First-principles data

- Sr₃La₄O₉ in Cc, #9, electron carriers: r2SCAN with spin–orbit coupling Seebeck coefficient α for a doping density of 1e+18/cm³ at room temperature -607 μV/K, Seebeck coefficient α for a doping density of 1e+19/cm³ at room temperature -409 μV/K, Seebeck coefficient α for a doping density of 1e+20/cm³ at room temperature -216 μV/K, Seebeck coefficient α for a doping density of 1e+21/cm³ at room temperature -70 μV/K
- MnPdAs in P6̄2m, #189: r2SCAN maximum phonon frequency 240 cm-1, average phonon frequency ⟨ω⟩ 126 cm-1, Debye temperature from the mean phonon frequency 242 K, largest phonon band gap 15 cm-1, zero-point vibrational energy (ZPVE) 23.4 meV per atom, mass-specific isochoric heat capacity at 298 K 0.305 J/g·K
- D019 Mn3Ga in P63/mmc: r2SCAN pressure derivative of the highest mode frequency 4.7 cm-1/GPa, Grüneisen parameter of the highest-frequency mode 1.56, lowest Grüneisen parameter among modes from 50 cm-1 upward 1.0, volumetric elastic modulus 84 GPa
- half-Heusler ScPdSb in F-43m: r2SCAN pressure derivative of the highest mode frequency 4.0 cm-1/GPa, Grüneisen parameter of the highest-frequency mode 2.06, lowest Grüneisen parameter among modes from 50 cm-1 upward 2.0, volumetric elastic modulus 109 GPa
- Cs₂Li₂ThTe₄ in C2/m, #12: r2SCAN+rVV10 maximum phonon frequency 345 cm-1, average phonon frequency ⟨ω⟩ 127 cm-1, Debye temperature from the mean phonon frequency 243 K, largest phonon band gap 114 cm-1, zero-point vibrational energy (ZPVE) 23.6 meV per atom, mass-specific isochoric heat capacity at 298 K 0.210 J/g·K
- zirconium digermanide (ZrGe₂) in Cmcm, #63: r2SCAN resistivity ρ_a at room temperature 20 μΩ cm, electrical resistivity along the b axis at room temperature 76 μΩ cm, resistivity ρ_c at room temperature 20 μΩ cm [experiment: resistivity 41.5 μΩ cm]
- NaNdS₂ in R3̄m, #166: r2SCAN strongest infrared line wavenumber 174 cm-1, intensity of the strongest IR band 1289 km/mol, total IR intensity 1658 km/mol, max. polar LO freq. 305 cm-1
- thorium pyrophosphate (ThP₂O₇) in Pa3̄, #205, electron carriers: r2SCAN with spin–orbit coupling (remark: The electrons are so heavy that they may hop rather than move in bands, which the calculation assumes) Seebeck coefficient α for a doping density of 1e+18/cm³ at 600 K -883 μV/K, Seebeck coefficient α for a doping density of 1e+19/cm³ at 600 K -686 μV/K, Seebeck coefficient α for a doping density of 1e+20/cm³ at 600 K -488 μV/K, Seebeck coefficient α for a doping density of 1e+21/cm³ at 600 K -293 μV/K
- Ba₆Hf₅S₁₆ in I4/mmm, #139: r2SCAN+rVV10 and r2SCAN strongest infrared line wavenumber 80 cm-1, intensity of the strongest IR band 7122 km/mol, total IR intensity 25390 km/mol, max. polar LO freq. 422 cm-1
- ScGaS₃ in Pnma, #62, electron carriers: HSE06 with spin–orbit coupling maximum power factor per unit relaxation time (PF/τ) at room temperature 14 ×10¹⁰ W/(m K² s), maximum power factor per unit relaxation time (PF/τ) at 600 K 34 ×10¹⁰ W/(m K² s), maximum power factor per unit relaxation time (PF/τ) at 900 K 46 ×10¹⁰ W/(m K² s)
- BaSr₄Fe₅O₁₅ in P4/mmm, #123, at 300 K: r2SCAN+U (remark: metallic, and in good metals electrons carry most of the heat; the lattice part leaves out scattering by electrons, so may be too high) κ_L along a in a single 100 nm grain 5.0 W/m·K, phonon thermal conductivity in the b direction inside one 100 nm grain 5.0 W/m·K, lattice contribution to the thermal conductivity along c within one grain of size 100 nm 3.1 W/m·K
- Mn₂AlSi in I4/mmm, #139: r2SCAN (remark: without LO-TO splitting) highest Γ-point phonon frequency 366 cm-1
- red lead (Pb₃O₄) in Pbam, #55: r2SCAN with spin–orbit coupling n_i(600 K) 1.6e+14 per cm³, n_i(900 K) 2.3e+16 per cm³
- IrPdB in Fdd2: r2SCAN root mean square electron velocity on the Fermi surface 0.36 ×10⁶ m/s, electron–phonon coupling-weighted log-average phonon energy ħω_log 14 meV, root-mean-square phonon energy ħω_2 weighted by electron–phonon coupling 25 meV, electron-phonon coupling constant λ times mean square phonon energy 240 meV², phonon energy at 50% of the integrated e-ph coupling strength λ 13 meV, ħω_max 89 meV
- La3Sc5O12 in Ia-3d, at 300 K: r2SCAN phononic part of the thermal conductivity 3.8 W/m·K, lattice thermal conductivity κ_l in the absence of isotopic disorder 3.8 W/m·K, lattice thermal conductivity at a grain size of 100 nm 2.4 W/m·K, thermal diffusivity α (lattice only) 1.6 mm²/s, constant-volume heat capacity 2.32 MJ/(m³ K), anharmonic phonon line width in % of frequency (heat-capacity-weighted average) 2.4
- HfZr₂B₆ in P6/mmm, #191: r2SCAN (1/ρ)(dρ/dT) at room temperature 0.51 % per K, electrical resistivity at 77 K 0.31 μΩ cm, 300 K resistivity of a 8 nm line along the most conductive of the three axes 28 μΩ cm, current-weighted MFP at room temperature 46 nm, τ_Drude (300 K) 45 fs, electronic thermal conductivity from the Wiedemann–Franz law at room temperature 140 W/m·K